DFT results

tetragonal (P42/nmc) Hf0.5Zr0.5O2 with Gd on 6.25% of the cation sites and Ta on 6.25% of the cation sites, stress-free, one quasi-random Hf14Zr14Gd2Ta2O64 cell
functional: HSE06 on r2SCAN+rVV10 geometries
remark: not checked against measurements; 4f levels left out
calculated band gap (counting any defect levels): 5.50 eV

gas-phase reaction [Ga(OH)]2 → 2 Ga(OH)
functional: a collision-limit estimate on r2SCAN-D4//PBE0-D3(BJ)
remark: not checked against measurements
log10 of the upper-bound first-order rate constant (s⁻¹) in the high-pressure limit at 200 °C: 4.7
log10 of the upper-bound first-order rate constant (s⁻¹) in the high-pressure limit at 300 °C: 7.0
log10 of the upper-bound first-order rate constant (s⁻¹) in the high-pressure limit at 400 °C: 8.6

beta-trisilicon tetranitride, Mg substitutional on Si (Mg_Si), charge-state-specific ground-state geometry
functional: DD-r2SCAN
remark: not checked against measurements
min eig(Pij), elastic dipole tensor, q = -2, EF − E_VBM = 0 (positive for expansion): 11.8 eV
middle eigenvalue of the elastic dipole tensor, charge state -2, EF at the valence band maximum (positive for lattice expansion): 18.2 eV
elastic dipole tensor, max. principal value (q = -2, EF at VBM, > 0 for expansion): 20.4 eV

low-cristobalite SiO2(101) with 4.9 single silanol groups per square nanometre, reaction Hf-O-H* + HfCl4 → Hf-O-HfCl3* + HCl (next cycle's ligand exchange; following O-H* + HfCl4 → O-HfCl3* + HCl and then O-HfCl3* + H2O → O-HfCl2(OH)* + HCl and then O-HfCl2(OH)* + H2O → O-HfCl(OH)2* + HCl and then O-HfCl(OH)2* + H2O → O-Hf(OH)3* + HCl; the grafted Hf is bonded to one O and one OH of the surface), cell cross-section 1.63 nm² parallel to the surface
functional: RPBE//r2SCAN+rVV10
remark: r2SCAN+rVV10 missed its lab check on barriers; a lower path may exist
activation energy from the adsorbed state: 1.16 eV
apparent activation energy (TS relative to the separated reactants): 0.43 eV
activation energy of the reverse reaction starting from the adsorbed products: 0.08 eV
energetic span δE, max(Ej − Ei) with state j after state i, desorption included: 1.16 eV

the reaction Al(C2H5)(hfac)* → Al(hfac)* + C2H5* on Al-terminated θ-CuAl2(001), hfac: hexafluoroacetylacetonate
functional: harmonic transition-state theory on optB88-vdW//rev-vdW-DF2
remark: the same calculation in rev-vdW-DF2 missed its lab check on barriers
log10(kf/s⁻¹) at 200 °C: 0.6
log10(kf/s⁻¹) at 300 °C: 2.7
log10(kf/s⁻¹) at 400 °C: 4.2
common logarithm of the rate constant of the back reaction in s⁻¹ per site, at 300 °C and unit coverages: 10.0

C2H5SH adsorbed on bare Mo(110), associative (non-dissociative) adsorption at 0.89 nm⁻²
functional: RPA@PBEsol//r2SCAN+rVV10
remark: not checked against measurements; at best metastable, as a reacted form is lower in r2SCAN+rVV10
Ead (negative values indicate attraction to the surface): -1.52 eV

bare Ru(0001), tetrakis(tert-butoxo)hafnium adsorbed on a full inhibitor layer of ethanol (bound by EtOH → C2H5O* + ½ H2; 5.7 per nm²), 1.57 nm² cell, gas at 10 Pa
functional: transition-state theory on optB88-vdW//r2SCAN+rVV10
remark: not checked against measurements; with estimated vibrations
log10 of the equilibrium fractional coverage of the molecular (non-dissociated) precursor state at 250 °C, ignoring its reactions: -6.9

osmium (P63/mmc, no. 194), migration of the H interstitial, rate-limiting transition state for 3D diffusion, H adjacent to 3 Os
functional: DFT-r2SCAN
lower local-mode energy ħω_⊥ of hydrogen transverse to the path (frozen host): 238 meV
ħω of H (stiffer of two modes perpendicular to the path, fixed host): 245 meV